rock salt ZnO with Se on 8.33% of the anion sites, no external stress, supercell composition Zn<sub>48</sub>O<sub>44</sub>Se<sub>4</sub> by HSE06 on r²SCAN+rVV10 geometries (remark: this method missed its lab check) -> calculated bandgap energy (counting any defect levels) 2.03 eV
HCl-modified α-MoO<sub>3</sub>(010) (3.1 molecules/nm² adsorbed on the bare surface), removal of one surface atom as H2O(g), cell area 1.29 nm² by r²SCAN+rVV10 (remark: not checked against measurements; a rebuilt layer, which a real surface needn't reach; an upper bound; the slab may be too thin) -> energy cost of removal at the easiest site found, with any ligands abstracted from the surface 1.18 eV
VN [P-6m2, no. 187], Bi<sub>V</sub>, element-rich limits at μ<sub>i</sub> = μ<sub>i</sub>(pure element) or where a vacancy formation energy reaches zero, other compounds neglected by RPBE on r²SCAN geometries (remark: not checked against measurements) -> heat of solution of bulk bismuth at the V-rich limit 9.17 eV, heat of solution of bulk bismuth at the N-rich limit 7.23 eV
Nb<sub>4</sub>N<sub>3</sub> [I4/mmm, no. 139], Zn<sub>Nb</sub>, lowest-energy inequivalent site, rich limits bounded by the elemental phases or spontaneous vacancy formation, competing compounds not considered by RPBE on r²SCAN geometries (remark: not checked against measurements) -> heat of solution of bulk zinc at the Nb-rich limit 2.04 eV, heat of solution of bulk zinc at the N-rich limit 0.67 eV
monoclinic HfO<sub>2</sub>, Lu<sub>Hf</sub>, charge 0, spin 1/2, about C1 symmetry, nucleus: Hf with 7 O at 2.04 to 2.20 Å, 2.11 Å from the atom with the most spin by r²SCAN on HSE06 geometries (remark: a lower, rearranged state exists; the isotropic part lacks core polarization) -> isotropic hyperfine coupling constant of ¹⁷⁷Hf -18.1 MHz, dipolar ¹⁷⁷Hf hyperfine coupling constant T (A∥ = a<sub>iso</sub> + 2T) -0.61 MHz
wurtzite AlN [P63mc], Ca on Al's site next to Y on Al's site, charge +1, spin 1, about Cs symmetry, nucleus: Y with 5 N at 2.13 to 2.96 Å, part of the defect, 4.67 Å from the atom with the most spin by HSE06 (remark: the isotropic part lacks core polarization) -> isotropic part of the ⁸⁹Y hyperfine tensor 0.14 MHz, axial component b of the ⁸⁹Y hyperfine tensor (where A∥ = a + 2b) -0.06 MHz
amorphous In-Ga-Zn oxide (In:Ga:Zn = 5:1:6), O atom (bonded to 1 In, 1 Ga and 1 Zn; 2.84 Å from the defect) at an O vacancy with one H 2.7 Å away (charge -1; as H on metal; the missing O was bonded to 1 In, 1 Ga and 1 Zn; the metals nearest to the vacant site are Ga at 1.6 Å, Zn at 1.7 Å, In at 2.3 Å, Zn at 3.2 Å and Zn at 3.7 Å) by r2SCAN (remark: such values missed their lab check; a learned potential made the glass; it may ionize in a larger cell; metals trap two of the electrons, and in HSE06 such forms are almost never as stable as charge +1) -> ¹⁷O quadrupolar coupling constant C_Q -3.72 MHz, quadrupolar asymmetry parameter η<sub>Q</sub> 0.80
gaseous Co(Me-amd)(CH3), Me-amd: N,N'-dimethylacetamidinate by ωB97M-V//ωB97X-D3(BJ) -> ground-state spin multiplicity (2S+1) 4
3C-SiC, Ru<sub>C</sub>, neutral charge state by PBEsol (partly with r²SCAN force constants) + T-matrix (remark: not checked against measurements; from a small supercell, whose images affect the defect strongly) -> first (lowest) phonon-scattering resonance frequency, from phase shifts, whether sharp or broad 3.0 THz
RhAl [Pm-3m], dissolved Sb, rich limits set by the pure elements or spontaneous vacancies, ignoring other compounds by optB86b-vdW on r²SCAN geometries (remark: the same calculation in r2SCAN missed its lab check; may not be converged with the cell's size; this route is in doubt) -> Rh-rich equilibrium activation enthalpy of diffusion via V_Rh, with its most stable site as the zero of energy 8.52 eV, activation energy for Rh-vacancy-mediated diffusion at equilibrium under Al-rich conditions, referenced to the most stable site 3.33 eV
clean InSb(110), reaction Zn(C2H5)2(g) → ZnC2H5* + C2H5* (dissociative adsorption; ZnC2H5 goes to the Sb atom and C2H5 to the In atom) at two bonded surface atoms (bare In and bare Sb), 1.80 nm² cell by transition-state theory on rev-vdW-DF2//r²SCAN+rVV10 (remark: r2SCAN+rVV10 missed its lab check on barriers) -> base-10 logarithm of the rate constant (s⁻¹) at 300 °C, with the adsorbed state as the initial state 7.5, base-10 logarithm of the rate constant (s⁻¹) at 400 °C, with the adsorbed state as the initial state 8.2, base-10 logarithm of the rate constant (s⁻¹) at 500 °C, with the adsorbed state as the initial state 8.7
In-Ga-Zn oxide (amorphous, 2:1:3 metal atomic ratio), O atom (bonded to 1 In and 4 Zn; 3.72 Å from the defect) at an O vacancy (charge +2; the missing O was bonded to 2 In and 2 Zn; nearest metals Zn at 1.8 Å, In at 2.6 Å, Zn at 2.6 Å, In at 2.7 Å and In at 3.4 Å) by r2SCAN (remark: not checked against measurements; a learned potential made the glass; includes a lasting rearrangement of the glass; without the cell's charged background, about 0.2 eV higher per unit of positive charge; with the core hole its sign may differ) -> initial-state O 1s binding energy relative to the average for oxygen in the defect-free film 0.39 eV, initial-state O 1s core-level shift (CLS) from the same atom's binding energy in the pristine structure -0.38 eV
indium zinc oxide (amorphous, 2 In per 1 Zn), O atom (bonded to 4 In; 3.51 Å from the defect) at an O vacancy holding two H (charge +2; as one H on metal and a hydroxyl; the missing O was bonded to 4 In; nearest metals In at 1.9 Å, In at 2.4 Å, In at 2.5 Å, In at 2.9 Å and Zn at 3.5 Å) by HSE06 on r²SCAN geometries (remark: such values missed their lab check; a learned potential made the glass; the sign means little, as η is near 1) -> ¹⁷O quadrupolar coupling constant C_Q 2.90 MHz
monoclinic ZrO<sub>2</sub>, Ge<sub>Zr</sub>-Ta<sub>Zr</sub> associate, charge 0, spin 1/2, about C1 symmetry, nucleus: O with 1 Ge at 1.84 Å and 2 Zr at 2.12 to 2.16 Å, 1.84 Å from the atom with the most spin by DD-PBE0 on HSE06 geometries (remark: this charge is never the stable one) -> ¹⁷O A<sub>iso</sub> -66.1 MHz, anisotropic part b of the ¹⁷O hyperfine interaction (A∥ = a<sub>iso</sub> + 2b) -13.3 MHz, C<sub>Q</sub>(¹⁷O) -4.59 MHz, net spin within the atom's Voronoi cell 0.082 electrons
sixth transition state in the aqueous cleavage of the Si-N bond of SiF3-NHSiF3 (a cluster model of silicon nitride) by water (helped by H3PO4), 3 further explicit waters, etchant at 1 mol/L, associative path; at this point: Si-N breaks by B3LYP-D4/C-PCM -> internuclear distance of the scissile Si–N bond to the leaving group 2.317 Å, magnitude of the imaginary frequency ν‡ 154 cm-1
the reaction Co(cyclo[C(CHCH3)CHCHCHCH])(EtCp)* → Co(EtCp)* + cyclo[C(CHCH3)CHCHCHCH]* on Co/Si-terminated CoSi2(110) by r²SCAN+rVV10//rev-vdW-DF2 (remark: this method puts whole depositions too far uphill) -> energy change of the surface reaction, each species adsorbed on its own -2.10 eV
glassy GeS<sub>2</sub>, one Xe atom, most stable site in a single supercell, center 3.34 Å from the nearest unperturbed host atom, shortest guest–host distance d(Xe–S) = 3.51 Å by r²SCAN+rVV10 (remark: not checked against measurements; a learned potential made the glass) -> solution energy E<sub>sol</sub> (gas-phase reference, negative = bound) -0.17 eV, zero-point correction to the dissolution energy 0.01 eV
reaction Ru(Me-amd)(CO)* → Ru(CO)* + Me-amd* on Ru(10-15) precovered with 11.8 O per nm², 1.35 nm² cell, Me-amd: N,N'-dimethylacetamidinate by optB88-vdW//rev-vdW-DF2 (remark: this method puts whole depositions too far uphill; the layer rearranges into a higher form than its reference, and a lower one may exist; the search may have missed a lower arrangement of the layer) -> energy change of the surface reaction, each species adsorbed on its own -1.33 eV
the second transition state in the aqueous cleavage of the Si-Ge bond of Si(OH)3-GeH3 (a cluster model of SiGe) by water (helped by NH3), 3 further explicit waters, etchant at 1 mol/L, associative path; at this point: H transfer by B3LYP-D4/C-PCM -> internuclear distance of the scissile Si–Ge bond to the leaving group 2.410 Å, magnitude of the imaginary frequency ν‡ 566 cm-1
Ge<sub>4</sub>SeS<sub>3</sub> [P-1, no. 2], Te<sub>S</sub>, ordered alloy, 2i site 3-fold coordinated by Ge, average bond length 2.43 Å, elemental reservoirs by r²SCAN+rVV10 with HSE06 band edges (remark: not converged with the cell's size; not checked against measurements) -> defect formation energy at mid-gap 0.77 eV, most stable charge state with the Fermi level at midgap 0.00 e
antipolar orthorhombic Pbca Hf<sub>0.5</sub>Zr<sub>0.5</sub>O<sub>2</sub> with an uncompensated oxygen-vacancy concentration of 1.56% of O sites, in-plane lattice fixed to the polar phase's (001) plane at +2% biaxial strain, most stable orientation of this phase, one Hf<sub>16</sub>Zr<sub>16</sub>O<sub>63</sub> special quasirandom structure by r²SCAN+rVV10 (remark: not checked against measurements) -> short lattice constant of the pseudocubic cell 4.930 Å, intermediate pseudocubic lattice parameter 5.140 Å, longest pseudocubic axis 5.354 Å
indium zinc oxide (amorphous, 1 In per 5 Zn), Zn atom (bonded to 4 O; 2.02 Å from the defect) at an O vacancy holding one H (charge +1; as H on metal; the missing O was bonded to 2 In and 2 Zn; nearest metals Zn at 2.0 Å, Zn at 2.0 Å, In at 2.2 Å, In at 2.9 Å and Zn at 3.2 Å) by r2SCAN (remark: not checked against measurements; a learned potential made the glass; without the cell's charged background, about 0.2 eV higher per unit of positive charge; with the core hole its sign may differ) -> initial-state Zn 1s binding energy relative to the average for zinc in the defect-free film 0.27 eV, initial-state Zn 1s core-level shift (CLS) from the same atom's binding energy in the pristine structure 0.42 eV
clean wurtzite ZnO(10-10) slab, ordered monolayer of the phosphonic acid C6H2F5O3P (R-PO(OH)2 → RPO3H* + H*, R = pentafluorophenyl, H* on a surface anion), areal density 2.98 nm⁻², 1-molecule supercell by rev-vdW-DF2 (remark: not checked against measurements) -> reaction energy per molecule relative to the uncoated surface and gas-phase molecules (negative = favorable) -3.56 eV, reaction energy per unit area relative to the uncoated surface and gas-phase molecules (negative = favorable) -10.6 eV/nm²
Mo replacing Al near the interface of an amorphous Al<sub>2</sub>O<sub>3</sub> layer on amorphous InGaZnO<sub>4</sub>, a-Al<sub>2</sub>O<sub>3</sub> side, 0.6 Å from interface 2, site with 4 O nearest neighbors by TASK (remark: one site in one model; shallow levels aren't counted; includes a wider rearrangement of the stack) -> q(E<sub>F</sub> = E<sub>VBM</sub>), a-InGaZnO<sub>4</sub> 3 e, stable charge state at the CBM of amorphous InGaZnO<sub>4</sub> 1 e